With r2SCAN with HSE06 band edges, we obtain for a Bi vacancy in strontium bismuth oxide Sr2Bi2O7 (space group Imma) (site 4d at 0.25 0.25 0.75) (remark: further charges may be stable) a zero-phonon transition energy for hole capture by the q = +2 defect of 1.49 eV, a relaxation energy for hole capture in charge state +2 of 0.77 eV, a luminescence band maximum for radiative capture of a hole by the defect with charge +2 of 0.72 eV and a photoluminescence linewidth at 300 K for recombination of a valence-band hole with the defect in charge state +2 of 0.53 eV.

Calculations on the (10-10) facet of tantalum gallium carbide Ta10Ga6C (space group P-31m) (2 Ga termination above 2 Ta) with DFT-r2SCAN yield a scalar surface stress ½ Tr f (positive if tensile) of 5.2 N/m.

Calculations on a complex of Be substituting for Si and the O interstitial in 4H-SiC with DFT-HSE06 (remark: Be_Si–O_i can rearrange into a lower defect; at or just beyond a band edge in HSE06) yield a (+1/0) donor level above the valence band of -0.08 eV and a (+1/0) donor level below the conduction band of 3.22 eV.

Calculations on a Sn self-interstitial in SrSnP2O8 (space group C2/c) (in the growth that favours it most) with r2SCAN with HSE06 band edges (remark: further charges may be stable) yield a formation energy with the Fermi level at midgap of 1.81 eV.

Calculations on a random substitutional alloy of Cd0.938Ag0.062S (space group P6_3mc) with r2SCAN+rVV10 yield a mean separation between nearest-neighbor cadmium and sulfur atoms of 2.53 Å and a mean separation between nearest-neighbor silver and sulfur atoms of 2.50 Å.

With DFT-HSE06, we obtain for a Ti self-interstitial in titanium tin oxide TiSnO4 (space group Cm) a (+4/+3) transition level above the valence band of 2.76 eV, a (+4/+3) transition level below the conduction band of 0.91 eV, a (+3/+2) triple donor level above the valence band of 3.33 eV and a (+3/+2) triple donor level below the conduction band of 0.34 eV.

With DFT-HSE06, we obtain for Fe substituting for Mg in Mg2Ge3O8 (space group C2/m) a (+2/+1) double donor level above the valence band of 0.01 eV, a (+2/+1) double donor level below the conduction band of 5.30 eV, a (+1/0) donor level above the valence band of 2.81 eV and a (+1/0) donor level below the conduction band of 2.50 eV.

With DFT-r2SCAN, we obtain for a (011)-oriented intermetallic ScRuGa surface (space group Imma) (RuGa2 termination above Sc) an E_vac − EF of 4.7 eV.

With r2SCAN with HSE06 band edges, we obtain for Si vacancy in La2SiO5 (space group P21/c) (remark: further charges may be stable) an unpaired electron number in the q = +3 state of 1, an unpaired electron number in the q = +2 state of 0.00, an unpaired electron number in the q = 0 state of 0.00, an unpaired electron number in the q = -2 state of 0.00, an unpaired electron number in the q = -3 state of 1 and an unpaired electron number in the q = -4 state of 0.00.

Calculations on a Mg vacancy in magnesium cadmium telluride MgCd4Te5 (space group I-4m2) (in the growth that favours it most) with r2SCAN+rVV10 with HSE06 band edges (remark: further charges may be stable) yield a formation energy E_f of the defect with charge +2 for a Fermi level at the top of the valence band of 1.80 eV, a formation energy E_f of the defect with charge 0 for a Fermi level at the top of the valence band of 2.18 eV, a formation energy E_f of the defect with charge -1 for a Fermi level at the top of the valence band of 2.42 eV and a formation energy E_f of the defect with charge -2 for a Fermi level at the top of the valence band of 3.16 eV.

With DFT-r2SCAN, we obtain for a (110)-oriented intermetallic Th2Pd2In surface (space group P4/mbm) (half a plane of In termination above Th) an out-of-plane displacement of outer indium atoms (positive away from the slab centre) of -0.13 Å.

Calculations on Cr substituting for Sc in MgAgAs-type SnAuSc (in the growth that favours it most) with r2SCAN with HSE06 band edges yield a formation energy with the Fermi level at midgap of 0.75 eV.

Calculations on a (1-10)-oriented C8H18Cu3N12O6S2 surface (space group P-1) (H (out of HN) termination above half a plane of H, N (out of HN) and H) with r2SCAN+rVV10 yield a scalar surface stress ½ Tr f (positive if tensile) of 0.2 N/m.

With r2SCAN+rVV10, we obtain for the (10-4) surface of Ba2GeTe2S2 (space group P21/m) (ending in Ba0.5Te0.5 (out of Ba2GeTe2S2) over half a plane of Ba2GeTe2S2, Ba1.5GeTe1.5S2 (out of Ba2GeTe2S2) and Ba2GeTe2S2, from the bulk band edges) an ionisation energy of 3.5 eV.

With r2SCAN with HSE06 band edges, we obtain for an O vacancy in IrP3O9 (space group P-1) (site 2i at 0.33 0.88 0.07) (remark: further charges may be stable) a zero-phonon transition energy for hole capture by the q = -1 defect of 3.10 eV, a relaxation energy for hole capture in charge state -1 of 1.62 eV, a ⟨ħω⟩ (h⁺ capture, initial q = -1) of 59 meV, a Huang–Rhys factor S (lower bound, hole capture, q = -1) of 27.4, a classical barrier height Eb for nonradiative h⁺ capture at q = -1 of 0.34 eV and a luminescence band maximum for radiative capture of a hole by the defect with charge -1 of 1.48 eV.

With DFT-r2SCAN, we obtain for a (211)-oriented intermetallic Mg13Al14 surface (space group Im-3m) (Al termination above Mg2Al2) an out-of-plane displacement of outer aluminum atoms (positive away from the slab centre) of -0.81 Å.

Calculations on the (10-10) facet of sodium manganese oxide Na6MnO4 (space group P6_3mc) (Na termination above 2 Na) with r2SCAN+U yield a magnetic moment within the atomic spheres of the uppermost Mn atoms of 3.90 Bohr magnetons.

Calculations on Zn migration by the vacancy mechanism in ZnIn2Te4 (space group I-4) (charge: 2, path: the easiest that leads in all three directions) with r2SCAN+rVV10 on a learned potential's paths yield a migration energy for three-dimensional diffusion of 1.62 eV.

Calculations on dilute F substituting for S in nickel tantalum sulfide Ni2Ta9S6 (space group P-62m) with DFT-r2SCAN (remark: with a chemical potential of -2.06 eV for the replaced atom) yield an enthalpy of solution from the pure element of -2.50 eV.

With r2SCAN with HSE06 band edges, we obtain for Se substituting for As in cubic BAs (space group F-43m) (in the growth that favours it most) (remark: further charges may be stable) a formation energy E_f of the defect with charge +1 for a Fermi level at the top of the valence band of 0.71 eV.

With r2SCAN+rVV10, we obtain for the (10-1) facet of calcium bismuth copper selenide CaBiCuSe3 (space group P2_1/m) (Ca termination above Se) a scalar surface stress ½ Tr f (positive if tensile) of -0.7 N/m.

Calculations on a (10-10)-oriented BaGe4O9 surface (space group P321) (O termination above GeO, from the bulk band edges) with DFT-HSE06 yield an electron affinity of 4.1 eV.

With r2SCAN with HSE06 band edges, we obtain for Li on Mg's site in Cu2MgSnSe4 (space group I-4) (in the growth that favours it most) a formation energy with the Fermi level at midgap of 0.29 eV.

Calculations on a (0001)-oriented InGeTe3 surface (space group P-31m) (3 Te termination above Ge) with r2SCAN+rVV10 yield a cleavage energy Ecl of 17.9 meV/Å^2 and a scalar surface stress ½ Tr f (positive if tensile) of 0.1 N/m.